{"compound": "CaSnSeS", "space_group": "Pmm2", "method": "r2SCAN+rVV10", "Vzz(Ca) [×10²¹ V/m²]": 0.56, "asymmetry parameter η of the Ca EFG tensor": 0.34, "magnitude of CQ(Ca) [MHz]": 0.553, "highest nuclear quadrupole resonance frequency of calcium [MHz]": 0.117, "Vzz(Sn) [×10²¹ V/m²]": 1.48, "asymmetry parameter η of the Sn EFG tensor": 0.40}